First-principles data

amorphous Mo₂C with one Mo atom replaced by Cu, mean of the per-site values by RPBE on r2SCAN geometries (remark: not checked against measurements; a learned potential made the glass) → substitution energy relative to bulk Cu and bulk Mo 0.82 eV
TaSi₂ (P6₂22), Pt impurity, rich limits from the elemental reference phases or the onset of spontaneous vacancy formation, neglecting secondary compound phases by PBEsol on r2SCAN geometries (remark: not checked against measurements) → equilibrium activation energy for diffusion by the interstitial mechanism, relative to its most stable site (Ta-rich limit) 4.75 eV, equilibrium activation energy for diffusion by the interstitial mechanism, relative to its most stable site (Si-rich limit) 4.39 eV
C15 LaRh₂ (Fd-3m), r2SCAN-optimized geometry by PBEsol + Boltzmann transport with a constant mean free path (remark: the same calculation in r2SCAN missed its lab check) → ordinary Hall coefficient R_0 in the weak-field limit at 295 K (negative for electron-like carriers) 2.29 ×10⁻¹⁰ m³/C
bare W(110) slab, reaction MoCl5 → MoCl4* + Cl* at a full inhibitor layer of tris(dimethylamino)(methyl)silane (bound by SiMe(NMe2)3 → SiC5H15N2* + C2H6N*; 1.3 per nm²), less one molecule per cell,, supercell area 1.48 nm², p_gas = 10 Pa by transition-state theory on r2SCAN+rVV10 (remark: not checked against measurements; other bonds change too; the product can fall back, so it assumes a further step that takes 1 s; with estimated vibrations) → base-10 logarithm of the per-site net rate in s⁻¹ at 250 °C, assuming no competing reactions 3.2, base-10 logarithm of the per-site net rate in s⁻¹ at 400 °C, assuming no competing reactions 2.7, base-10 logarithm of the per-site net rate in s⁻¹ at 550 °C, assuming no competing reactions 2.4
gas-phase reaction CH3CH2CH2CH3 → CH3CHCHCH3 + H2 by r2SCAN+rVV10//PBE0-D3(BJ) (remark: not checked against measurements) → Δ_rH(298 K) 119.2 kJ/mol
conversion of surface-bound SiH₄ to surface-bound SiH₃ and one H adatom on Rh(111) with acac preadsorbed at an areal density of 1.9 nm⁻², 1.57 nm² cell, acac: acetylacetonate by r2SCAN+rVV10//rev-vdW-DF2 (remark: the same calculation in rev-vdW-DF2 missed its lab check on clean surfaces' barriers; an adsorbed state may be short-lived; it may split as it lands; the saddle is mainly another motion than the bond's breaking; the slab's lower magnetic state isn't used; the top lies below the separated reactants or products) → transition-state energy relative to the adsorbed reactant -0.01 eV
distorted, bare (100) slab of cubic TaN, surface Ta atom (bonded to 5 N, and to Cl of the adsorbate; 0.6 Å below the adsorbate-free surface's top heavy atom) beside reacted ClF3 (split into Cl (on Ta) and 3 × F (on Ta)), surface concentration Γ = 0.65 nm⁻² by PBEsol ΔSCF on r2SCAN+rVV10 geometries (remark: its lab check passed, but had no case like this; the thin slab distorts; the surface is metastable, as it has a lower form; the slab is probably too thin, so it may be 0.4 eV off; other products may be lower) → binding energy offset of the tantalum 4f7/2 photoemission peak from the substrate's own peak 0.08 eV
first transition state in the aqueous cleavage of the Si-Cl bond of SiCl(OH)2-Cl by water, 3 further explicit waters, in pure water, associative path; at this point: Si-O forms by ωB97M-V/SMD//B3LYP-D4 → Si–Cl(leaving group) Wiberg bond index 0.73, IAO partial charge of the central Si 1.59 e, IAO-derived partial atomic charge on the Cl being displaced -0.45 e, Wiberg index of the developing Si···O bond 0.23
wurtzite Ga₀.₇₅Sc₀.₂₅N doped with 16.7% La on the cation sites, stress-free, Ga₂₈Sc₁₂La₈N₄₈ SQS supercell, one configuration, monodomain by r2SCAN meta-GGA (remark: not checked against measurements) → piezoelectric coefficient e33 1.60 C/m², piezoelectric coefficient e31 -0.55 C/m², piezoelectric coefficient e15 -0.43 C/m², effective piezoelectric stress coefficient e31,f of a clamped film -1.38 C/m²
transition structure for forming HfCl₃ and SiH₃Cl from HfCl₄ and SiH₃ by gas-phase abstraction, on the doublet surface by ωB97X-D3(BJ) → bond-breaking Hf···Cl distance 2.76 Å, Mayer bond index of the breaking Hf···Cl bond 0.30, forming Si–Cl bond length 2.10 Å, Mayer bond index for the forming Si-Cl bond 0.96
gas-phase ligand-exchange reaction CuI + Zn(C₂H₅)₂ → Cu(C₂H₅) + Zn(C₂H₅)I by collision-limit rate theory on ωB97M-V//ωB97X-D3(BJ) (remark: not checked against measurements; no saddle was found, and the real rate may be far lower) → log₁₀ of an upper limit to the reaction efficiency per collision at 100 °C in the high-pressure limit -0.9, log₁₀ of an upper limit to the reaction efficiency per collision at 200 °C in the high-pressure limit -0.7, log₁₀ of an upper limit to the reaction efficiency per collision at 300 °C in the high-pressure limit -0.5, log₁₀ of an upper limit to the reaction efficiency per collision at 400 °C in the high-pressure limit -0.4
amorphous indium-gallium oxide (3:1 In:Ga), O atom (bonded to 3 In; 1.78 Å from the defect) at interstitial H (charge +1; as a hydroxyl; nearest metals In at 2.5 Å, In at 2.6 Å, In at 2.8 Å, In at 2.9 Å and In at 2.9 Å) by r2SCAN meta-GGA (remark: not checked against measurements; a learned potential made the glass; without the cell's charged background, about 0.2 eV higher per unit of positive charge; with the core hole its sign may differ) → initial-state O 1s binding energy relative to the average for oxygen in the defect-free film 0.22 eV, initial-state contribution to the O 1s binding energy shift, referenced to the same atom with no defect present 0.26 eV
clean amorphous Al₂O₃ surface, reaction Al* + ZrCl4(g) → [1 Zr in Al's place, with 1 Cl adsorbed]* + AlCl3(g) at a top Al atom (originally bonded to 3 O), 1.11 nm² slab cell by HSE06-D3(BJ)//r2SCAN+rVV10 (remark: not checked against measurements; one patch of a glass that a learned potential made) → ΔE_rxn of the conversion -0.23 eV
aqueous Si-O scission with HCl as the etching species (Si(OSiH₃)F₂-OSiH₃ cluster for SiO₂), 3 extra waters included explicitly, relative to the preassociated etchant at 1 M, direct path without adduct, other than the lowest found by DLPNO-CCSD(T)/CBS//B3LYP-D4 plus ωB97M-V/SMD solvation (remark: this method missed its lab check) → effective activation Gibbs energy at 25 °C (maximum rise above the lowest preceding minimum, reactants included) 95.9 kJ/mol
reaction Ru(OH)* → Ru* + OH* on Ru/Si-terminated CsCl-type RuSi(110) by r2SCAN+rVV10//rev-vdW-DF2 (remark: the same calculation in rev-vdW-DF2 missed its lab check; the surface itself rearranges) → transition-state energy relative to the adsorbed reactant 0.63 eV
Ca/Si co-doped rocksalt AlN with 4.17% Ca and 4.17% Si on the cation sites, fully relaxed Al₄₄Ca₂Si₂N₄₈ supercell, one special quasi-random structure by r2SCAN+rVV10 (remark: not checked against measurements) → a-axis length 4.068 Å
isolated neutral O–Ga atom pair, ΔE = E_pair − ΣE_atom, lowest electronic state identified by scalar-relativistic r2SCAN (remark: not checked against measurements) → pair potential V(r) at r = 0.125 Å 11729.4 eV, pair potential V(r) at r = 0.15 Å 8436.6 eV, pair potential V(r) at r = 0.2 Å 4790.8 eV, pair potential V(r) at r = 0.25 Å 3012.2 eV, pair potential V(r) at r = 0.3 Å 2039.0 eV, pair potential V(r) at r = 0.35 Å 1389.6 eV
BaAg₂As₂ (I4/mmm), r2SCAN-optimized geometry by LAK + Boltzmann transport with a constant relaxation time (remark: the same calculation in r2SCAN missed its lab check on Hall coefficients for a constant mean free path; the mean Hall coefficient's sign depends on the scattering that is assumed) → low-field Hall coefficient R_0 for H ∥ a at T = 295 K 27.5 ×10⁻¹⁰ m³/C, normal Hall coefficient at 295 K in a weak magnetic field parallel to c (negative for n-type conduction) 2.53 ×10⁻¹⁰ m³/C, low-field ordinary Hall constant at 295 K, averaged over field directions (positive if hole-like) 19.2 ×10⁻¹⁰ m³/C
monoclinic HfO₂(001) after amination, with 3.8 bridging NH₂ and 3.8 bridging OH per nm², etch step *Hf + *OH + HF(g) + NH3(g) → *Hf-F + H2O(g) + NH3(g) (HF turning OH into H2O, with NH3 as the proton's relay), 1.06 nm² slab cell by r2SCAN+rVV10 (remark: the surface is metastable, as it has a lower form) → O–Hf distance at the saddle point, longer of two bonds broken by the reaction 2.31 Å, ν_imag of the transition state (lower bound) 582 cm⁻¹
SiH₃N(CH₃)₂ adsorbed on the silicon-terminated (021) face of the C49 polymorph of TiSi₂ (a axis shortest, b axis longest) by r2SCAN+rVV10//rev-vdW-DF2 (remark: the same calculation in rev-vdW-DF2 missed its lab check; the surface itself rearranges) → ΔE_ads (negative for stable adsorption) -1.37 eV, formation energy referenced to gas-phase CH₄, NH₃, SiH₄ and H₂ 0.49 eV
amorphous porous organosilicate (SiCOH) with a 2:3 molar ratio of methyl groups to silicon (Si₂₇C₁₈O₄₅H₅₄ structural model), reaction Si-O + HF → Si-F + H-O of one molecule with one Si-O bond, one bond chosen as representative, 1.62 Å long, coordination 3 O + 1 C at the attacked Si and 2 Si at the leaving O, angle at that O 141° by r2SCAN on r2SCAN+rVV10 geometries (remark: the same calculation in r2SCAN+rVV10 missed its lab check on reaction energies; the glass is a bond-switching model) → reaction energy relative to the gas-phase molecule and the pristine glass (negative = exothermic) -0.09 eV
wurtzite ZnO (P63mc), Pb on Zn's site by r2SCAN with HSE06 band edges (remark: such peaks were too low in GaN) → peak photon energy emitted if hole capture by the 0 charge state is radiative 0.86 eV
Ni-doped polar orthorhombic Hf₀.₅Zr₀.₅O₂ (Pca2₁) with Ni on 6.25% of cation sites and charge-compensating vacancies on 3.12% of O sites, zero stress, single Hf₁₅Zr₁₅Ni₂O₆₂ SQS cell, homogeneous polarization switching with polar and spacer layers interchanged by r2SCAN+rVV10 → mean anion shift relative to the cation sublattice 0.490 Å, average effective charge carried by an anion during switching -1.97 e
CCN* → CN* + C* on the Al-terminated θ-CuAl₂ (001) surface by RPBE//rev-vdW-DF2 (remark: the surface itself rearranges) → transition-state energy relative to the adsorbed reactant 2.12 eV
hydroxylated low-cristobalite SiO₂(101) with 4.9 non-geminal silanols per nm², etch step (*NH)2(*O)SiF + HF(g) + HF(g) → (*NH)(*O)SiF2···*NH2 + HF(g) (HF adding across the Si-N back bond, with a second HF as the proton's relay; NH in place of two of the site's O neighbours), 1.63 nm² slab cell by ωB97M-V//r2SCAN+rVV10 with a CCSD(T) cluster correction (remark: r2SCAN+rVV10 missed its lab check on barriers; a higher saddle may lie on the way; the saddle covers only a later part of the step; the saddle covers only part of the step) → energy barrier of the back reaction from the adsorbed products 0.48 eV
H at an interstitial site in amorphous InGaZnO₄ formed by cooling at 3 K/ps, independent structural model 6 with 168 atoms by HISS + transition-state theory with r2SCAN prefactors (remark: a learned potential made the glass; the activation energy is too high, to judge by measurements) → diffusion activation energy of the defect (charge state +1, 100–400 °C) 1.81 eV, log10 of the diffusion pre-exponential factor D_0 in cm²/s, charge state +1, 100 to 400 °C -0.4
interstitial H near the interface of HfO₂/SiO₂ on Si(001), SiO₂/Si(001) interface 1 (upper Si face), 0.2 Å into the a-SiO₂, bound to 2 Si in the +1 charge state and 1 Si in the -1 state by r2SCAN meta-GGA (remark: one site in one model; shallow levels aren't counted; its depth differs with its charge) → charge state of lowest formation energy with E_F at the silicon valence band edge 1 e, equilibrium charge state at E_F = E_C in Si -1 e
gaseous CH2CHCCH2 by ωB97M-V//ωB97X-D3(BJ) (remark: not checked against measurements) → adiabatic ionization energy (AIE) 7.41 eV
gas-phase dissociative ionization e⁻ + GeH2Ph → GeHPh + H⁺ + 2 e⁻ by CCSD(T)//ωB97X-D3(BJ) (remark: not checked against measurements) → thermochemical onset at 0 K 15.89 eV
TiSi₂O₆ in the amorphous state, reaction Ti-O + H2O → Ti-OH + H-O of one molecule with one Ti-O bond, one site chosen for a low-lying TS, d(Ti–O) = 1.75 Å, ∠Ti–O–Ti = 99°, 4 O on the attacked Ti, 2 Ti on the leaving O by PBE0-D3(BJ) on r2SCAN+rVV10 geometries (remark: a learned potential made the glass; the attacked bond doesn't fully break) → theoretical zone-center band gap of the transition-state supercell 5.88 eV, theoretical E_g (supercell, Γ, product state) 5.69 eV
gas-phase reaction MoCl5 + cyclo[OSiH2OSiH2OSiH2] → Mo(OSiH2OSiH2OSiH2Cl)Cl4, second reactant: a molecular model of a siloxane ring of three Si; surface modeled: silica by r2SCAN-D4//ωB97X-D3(BJ) (remark: not checked against measurements) → enthalpy barrier at 298 K with respect to the free reactants on the doublet potential energy surface 50.3 kJ/mol
a-InGaZnO (In:Ga:Zn = 3:2:1), O atom (neighbours Ga at 1.90 Å (which has 3 O), Ga at 1.90 Å (4 O), In at 2.18 Å (5 O), In at 2.53 Å (6 O); 3.23 Å from the defect) at an O vacancy holding one H (charge 0; as H on metal; the missing O was bonded to 1 Ga and 3 Zn; nearest metals Zn at 1.7 Å, Ga at 1.8 Å, Zn at 2.0 Å, In at 3.2 Å and Ga at 3.5 Å) by HSE06 on r2SCAN geometries (remark: not checked against measurements; a learned potential made the glass; this form is never the stable one in HSE06) → isotropic component of the ¹⁷O hyperfine tensor -35.5 MHz, smallest-magnitude ¹⁷O A-tensor principal component -22.8 MHz, ¹⁷O hyperfine tensor eigenvalue of second-largest magnitude -23.1 MHz, oxygen-17 principal hyperfine parameter A of largest magnitude -60.5 MHz